Simulation summary

- EtOH adsorbed on GaN(0001), with three Cl for every four top Ga atoms, coverage 0.95 per nm², intact: r2SCAN+rVV10 (remark: the slab has an unscreened polarization field; a bond of the surface opens) shortest bond length between an O atom of the adsorbate and an Ga atom of the surface 1.94 Å, d_min(H···Cl) for O-H···Cl hydrogen bonds donated by the adsorbate 1.93 Å, largest C-O bond length change upon adsorption 0.059 Å, largest O-H bond length change upon adsorption 0.040 Å, largest C-H bond length change upon adsorption -0.014 Å
- iPrOH adsorbed on bare In0.5Ga0.5As(110), coverage 0.69 per nm², intact: r2SCAN+rVV10 (remark: the alloy is an ordered stand-in) shortest bond length between an O atom of the adsorbate and an Ga atom of the surface 2.06 Å, largest C-O bond length change upon adsorption 0.031 Å, largest O-H bond length change upon adsorption 0.019 Å